First-principles data

[r2SCAN+rVV10] Y3Pd2Ag3 [P-62m]: energy of formation = -0.56 eV per atom
[r²SCAN] La8MgHf15Ir16 [P-4m2]: calculated band gap = 0.00 eV
[r²SCAN] MnGa [P21]: energy of formation = -0.13 eV per atom
[HSE06] grattarolaite (Fe3O3(PO4)) [R3m]: net moment = 0.00 μB per atom
[derived from a search for surface states (r2SCAN)] Bi4Ta2O11 [P-1]: share of the crystal's semilocal gap that the face keeps = 100 %
[HSE06] Mg4Mo2O9 [C2/c] (remark: without spin-orbit coupling): least vertical distance from the electrons' band to the next, near its edge, in HSE06, up to 5 eV = 0.00 eV
[HSE06+D3] Ga2SiSe [I-42d]: volume = 22.5 Å³ per atom
[r2SCAN+rVV10] Sc2CO [R-3m], (10-14) facet: surface energy = 1.50 J/m²
[r2SCAN+rVV10] Mg2CdS3 [Cc]: density = 3.07 g/cm³, energy above competing phases = 37 meV/atom, cohesive energy = 3.72 eV/atom
[r2SCAN+rVV10] Sb2TeS5 [Pmmn], (101) facet: ionization potential = 6.04 eV
[r²SCAN] Sr23YbZr4O32 [Cmmm]: volume = 17.3 Å³ per atom
[RPBE] AgSn2As3 [Cc], (010) facet (remark: relaxed again to a volume 9% larger than its try's): adsorption energy of CO by RPBE = 0.00 eV, adsorption energy of COOH by RPBE = -0.29 eV, adsorption energy of CO less that of COOH by RPBE = 0.29 eV
[r2SCAN+rVV10] Ir3S8 [R-3], (02-21) facet: ionization potential = 6.03 eV
[r²SCAN] α-strontium metasilicate [C2/c], Cl interstitial defect: binding energy of one added Cl atom = -1.28 eV, volume that one added Cl atom takes up = 12.4 Å³, change of the cell's net moment with one Cl atom added = 1 μB
[r²SCAN] Ni8Ga [I4/mmm]: energy of the cheapest swap of two unlike atoms = -0.03 eV
[r2SCAN+rVV10] Ti3B3N [Cmcm]: net moment = 0.00 μB per atom
[G0W0@HSE06 with spin-orbit coupling] antiperovskite Sr3GeO [Pnma], start: HSE06: calculated band gap = 1.07 eV
[r2SCAN+rVV10] Y8As4S3 [C2/m], (010) surface: surface energy = 0.87 J/m²
[r²SCAN] LaIr3Ga2 [P6/mmm], (21-31) surface: work function = 4.19 eV
[r2SCAN+rVV10] MgGa2Te2Se2 [C2], (11-1) facet: surface energy = 0.53 J/m²
[PBE0] Ba4CaMnSi8B4O28 [Fmm2]: calculated least direct gap = 6.06 eV, density = 3.71 g/cm³, energy above competing phases = -4 meV/atom
[the study of a defect (r2SCAN+rVV10, against HSE06's band edges)] NiAs-type magnesium telluride, Mg-site Sb: defect's formation energy in mid-gap, under the growth that favours it = 0.49 eV
[r2SCAN+rVV10] LiCe3S6 [Cmc21] (remark: the magnetic order is undecided): largest atomic moment = 0.56 μB, magnetisation = 0.00 T, lead of parallel spins over the best other order = -1 meV per magnetic atom
[r2SCAN+rVV10] CaAl2Br8 [C2/m]: volume = 33.0 Å³ per atom